compound  symmetry  functional  bulk elastic modulus [GPa]
MoRh2Zn  No. 123  PET-OMat-S (machine-learned potential)  203